Computed values

Compound	Space group	Case	Method	Remark	Result
a bilayer of PtSSe (Se-Pt-S from the bottom) on HfS2 in AbC BaC stacking	-	sites lettered from the bottom, anions in capitals, strained to a common lattice	rev-vdW-DF2	not checked against measurements	calculated bandgap 0.39 eV
a-InGaZnO (In:Ga:Zn = 3:2:1)	-	O atom (neighbours Ga at 1.92 Å (which has 4 O), In at 2.27 Å (6 O), Zn at 2.28 Å (5 O), In at 2.33 Å (6 O), In at 2.51 Å (6 O)), defect-free, quenched sample 5, 1 eV broadening, energy scale calibrated to ZnO's measured peak	r2SCAN with a full core hole	such values missed their lab check; a learned potential made the glass	oxygen K-edge photoabsorption onset (defined by σ reaching 0.25 Mb) 531.78 eV; O K-edge XAS intensity-weighted average energy (IWAE, 528–548 eV) 538.20 eV; X-ray absorption peak energy Ep (O K edge, 1st of 4 peaks) 533.2 eV; O K-edge photoabsorption peak location (no. 2 of 4) 535.5 eV; hν at O K-edge XAS peak 3 of 4 537.7 eV; energy of the 4th of 4 peaks in the oxygen K-edge X-ray absorption spectrum 541.9 eV
amorphous As2Se3 network	-	one CH4 molecule, at one cell's lowest site, centred 2.57 Å from the nearest atom of the undisturbed glass, closest contact H to Se 2.80 Å, at rest	r2SCAN+rVV10	a learned potential made the glass	atoms-in-molecules (AIM) net molecular charge -0.04 e; maximum intramolecular bond distance 1.095 Å; maximum atomic displacement of the glass 1.02 Å; strain energy stored in the glass 0.20 eV
TiN(111), with a full layer of NH in the places of the next N	-	O atom (bonded to H, and to Ti of the surface) of intact adsorbed OH, coverage 1.08 per nm²	r2SCAN on r2SCAN+rVV10 geometries	an idealized termination; a bond of the surface opens	net Bader charge of the oxygen atom in the ground state -1.24 e; Bader atomic charge q(O) in the core-hole final state, hole charge counted -0.84 e; adsorbate Bader electron gain in the core-hole state (overstates charge transfer) 0.68
O vacancy with one H inside, in amorphous InAlO (cation ratio In:Al = 2:1)	-	-	HSE06	a learned potential made the glass; not checked against measurements	standard deviation over sites of the reaction energy per H for filling the vacancy from H2 gas, charge state 0 empty and +1 filled, Fermi level at the CBM 0.24 eV; standard deviation over sites of the reaction energy per H for filling the vacancy from H2 gas, charge state +2 empty and +1 filled, Fermi level at the CBM 0.47 eV
am-SiO2 with a surface OH concentration of 4.1 per nm²	-	Ge atom (in GeH2; bonded to 2 H, and to 2 O of the surface) of the adsorbed product of the step O-H* + O-GeH3* → (O)2GeH2* + H2 (earlier: Ge2H6 binds at O-H and loses GeH3 as GeH4; GeH3 = germyl), coverage 0.69 per nm²	r2SCAN on r2SCAN+rVV10 geometries	one small patch, and a learned potential made the glass; the surface is metastable, as it has a lower form; the product may have lower forms	net Bader charge of the germanium atom in the ground state 1.90 e; Bader atomic charge q(Ge) in the core-hole final state, hole charge counted 2.09 e; adsorbate Bader electron gain in the core-hole state (overstates charge transfer) 0.37
amorphous form of In2O3	-	In atom (bonded to 6 O; 2.86 Å from the defect) at interstitial H (charge -1; as a hydroxyl; nearest metals In at 2.5 Å, In at 2.6 Å, In at 2.7 Å, In at 2.9 Å and In at 3.0 Å)	HSE06 on r2SCAN geometries	such values missed their lab check, which had only other elements; a learned potential made the glass; it may ionize in a larger cell; metals trap two of the electrons, and in HSE06 such forms are almost never as stable as charge +1	¹¹⁵In quadrupolar coupling constant C_Q -367 MHz
aqueous cleavage of the Zn-O bond of Zn(OH)(H2O)2-OSn(OH)3 (a cluster model of an oxide of In, Ga, Zn or Sn, such as IGZO or ITO) by F⁻	-	3 further explicit waters, etchant at 1 mol/L, a path on which the metal first binds the new group	ωB97M-V/SMD//B3LYP-D4	this method missed its lab check; includes the metal's uptake of water; the metal may hold too few waters; forms with a further bridge, which can be much lower, were left out	electronic energy of the first transition state (Zn-F bond formation) relative to the separated reactants -155.5 kJ mol⁻¹
clean m-HfO2(001)	-	surface O atom (bonded to H and 2 Hf; 0.1 Å above the adsorbate-free surface's top heavy atom) beside reacted H2O2 (split into HO2 (on Hf) and H (on O)), coverage 0.95 per nm²	PBEsol ΔSCF on r2SCAN+rVV10 geometries	its lab check passed, but had no case like this; the surface is metastable, as it has a lower form; other products may be lower	EB(O 1s) (adsorbate-free surface E_vac = 0, calibrated to one experimental line) 537.47 eV; O 1s core-level shift with respect to the substrate line 1.29 eV
two-step thermal ALD cycle (Ni(EtCp)2 / AlH(CH3)2) depositing NiAl on Al-terminated NiAl(100)	-	doses: 10 Pa for 2 s then 100 Pa for 10 s, with 5 s purges	a mean-field microkinetic model on r2SCAN+rVV10//rev-vdW-DF2 (worse than guessing on published processes)	this model missed its lab check; the model has no sink for the precursor's carbon, so any that stays limits growth; saturation is unsure, as dense layers rebuild the surface; the cycles deposit an excess of the co-reactant's metal, with solid Al4C3 favoured; the co-reactant alone keeps depositing its own metal	net growth per cycle (GPC) of Al at 100 °C 3.6 atoms/nm²; net growth per cycle (GPC) of Ni at 100 °C 0.042 atoms/nm²; net growth per cycle (GPC) of Al at 300 °C 140000 atoms/nm²; net growth per cycle (GPC) of Ni at 300 °C 0.021 atoms/nm²
the second intermediate in the aqueous cleavage of the Si-Si bond of Si(SiH3)3-SiH3 (a cluster model of silicon) by NH2O⁻	-	3 further explicit waters, etchant at 1 mol/L, associative path; at this point: with the bond broken and a new group on the center	ωB97M-V/SMD//B3LYP-D4	-	Wiberg bond order (WBO) of the silicon–silicon bond to the leaving group 0.04; intrinsic atomic orbital (IAO) charge on the Si center 0.45 e; IAO charge q(Si) of the leaving atom -0.24 e; Wiberg bond index of the newly formed Si–O bond 0.65
reaction Ir(EtCp)(cod)* → Ir(cod)* + (EtCp)* on Ir(111) precovered with 5.6 CO per nm²	-	1.61 nm² cell, cod: 1,5-cyclooctadiene	RPBE//rev-vdW-DF2	the barrier may be too high, as the path starts above the reactants' lowest state; any barrier to entering the layer is left out; DFT didn't follow the whole path	saddle-point energy with respect to the gaseous reactant 2.61 eV
the reaction Si2H6* → SiH3SiH2* + H* on Ru(10-15) precovered with 8.9 O per nm²	-	1.35 nm² cell	optB88-vdW//rev-vdW-DF2	the same calculation in rev-vdW-DF2 missed its lab check on clean surfaces' barriers; the search may have missed a lower arrangement of the layer; the barrier may be too low, as DFT didn't follow the whole path	saddle-point energy with respect to the gaseous reactant -1.06 eV
amorphous In-Ga oxide (In:Ga = 1:2)	-	Ga atom (neighbours O at 1.77, 1.78 and 1.78 Å; nearest metal Ga at 2.88 Å; 2.45 Å from the defect) at an O vacancy (charge +2; the missing O was bonded to 3 Ga; nearest metals Ga at 2.1 Å, Ga at 2.4 Å, Ga at 2.5 Å, In at 3.2 Å and Ga at 3.3 Å)	r2SCAN	such values missed their lab check; a learned potential made the glass	⁷¹Ga NMR quadrupolar coupling parameter C_Q 64.5 MHz; EFG asymmetry parameter η 0.09
3C-silicon carbide	F-43m, no. 216	iron dopant on a silicon site, 3C polytype, charge 0, spin 2, about C3v symmetry, nucleus: Si with 4 C at 1.88 to 1.89 Å, 3.07 Å from the atom with the most spin, mean of 3 alike	DD-PBE0 on HSE06 geometries	may be spin-contaminated; the isotropic part lacks core polarization	A_iso(²⁹Si) -3.82 MHz; ²⁹Si anisotropic hyperfine parameter b (with A∥ = a + 2b) -0.52 MHz
two-layer SnSSe on HfSe2 heterostructure in the AbC CaB stacking, with Se-Sn-S sequence from the bottom in the top layer	-	sites lettered from the bottom, anions in capitals, strained to a common lattice	optB86b-vdW	not checked against measurements; sensitive to the choice of valence shells	E − E(AbC AbC) 82.60 meV per unit cell; interlayer distance between facing atomic planes 3.665 Å
In on Al's site near the interface of amorphous Al2O3 on amorphous InGaZnO4	-	2.0 Å into the amorphous Al2O3 from interface 2, at a site bonded to 4 O	HSE06	one site in one model; shallow levels aren't counted	charge state stable throughout the band gap of amorphous InGaZnO4 0.00 e
cobalt	P6_3/mmc, no. 194	(0001) cleavage with Bi replacing Co atoms at the fracture plane, 4.78 Bi per nm² or 1 per 4 primitive cells of the plane, neutral cell, cut between atomic planes 1.98 Å apart	r2SCAN on rescaled PBEsol geometries	the same calculation in PBEsol missed its lab check	change in relaxed cleavage energy per bismuth atom (energy of segregation from the crystal to the cleaved surface, negative means embrittlement) -4.23 eV; relative change in relaxed work of separation with respect to the pure crystal -73.2 %
amorphous gallium zinc oxide with an atomic Ga:Zn ratio of 5:1	-	O atom (bonded to 2 Ga and 1 Zn at 1.83 to 1.91 Å) (the lower in coupling of 2 such), defect-free, quenched sample 6	r2SCAN	such values missed their lab check; a learned potential made the glass	¹⁷O quadrupolar coupling constant C_Q 4.89 MHz; EFG asymmetry parameter η 0.51
gallium nitride	-	magnesium dopant on a gallium site, charge -1, C3v symmetry, local vibrational mode: the highest of 2, 2-fold degenerate, in a phonon gap	RPBE at r2SCAN's lattice	its lab check passed, but had no case like this	harmonic vibrational frequency 367 cm^-1
gold in place of an tungsten atom in amorphous W50Si20N30	-	mean over sites	r2SCAN	not checked against measurements; a learned potential made the glass; only 2 sites gave a value; sites were chosen for an easy hop of the host's atom	barrier to jump into a neighbouring W vacancy 0.45 eV
the reaction Co(iPr-dad)2* → Co(CH3CH(CH3)NCHCNCH(CH3)CH3)(iPr-dad)* + H* on Co/Si-terminated CoSi(100) precovered with 5.1 Cl per nm²	-	1.56 nm² cell, iPr-dad: 1,4-diisopropyl-1,4-diazabutadiene	harmonic transition-state theory on optB88-vdW//rev-vdW-DF2	the same calculation in rev-vdW-DF2 missed its lab check on clean surfaces' barriers; the barrier may be far too high, as the path may not begin at the reactant's lowest pose; may be too fast, as any rise to the separated fragments isn't counted	log10(k1/s⁻¹), forward step, T = 200 °C 5.3; log10(k1/s⁻¹), forward step, T = 300 °C 6.6; log10(k1/s⁻¹), forward step, T = 400 °C 7.5
BN	F-43m	Mg on B's site, charge 0, spin 1/2, about C3v symmetry, nucleus: B with 4 N at 1.50 to 1.59 Å, 3.23 Å from the atom with the most spin, mean of 6 alike	DD-PBE0 on HSE06 geometries	the sign means little, as η is near 1	¹¹B quadrupolar coupling constant CQ -0.58 MHz
a-InGaZnO (In:Ga:Zn = 1:4:1)	-	O atom (bonded to 3 Ga and 1 Zn; to 2 Ga and 1 Zn without the defect; 3.43 Å from the defect) at interstitial H (charge -1; as a hydroxyl; nearest metals Ga at 2.4 Å, Ga at 2.5 Å, Ga at 2.6 Å, Ga at 3.0 Å and In at 3.1 Å)	r2SCAN	such values missed their lab check; a learned potential made the glass; metals trap two of the electrons, and in HSE06 such forms are almost never as stable as charge +1	¹⁷O quadrupolar coupling constant C_Q -2.32 MHz; EFG asymmetry parameter η 0.28